First-principles data

Ga2B3As3Sb2 (space group Imm2)
functional: GGA-PBEsol
energy of formation: 0.19 eV per atom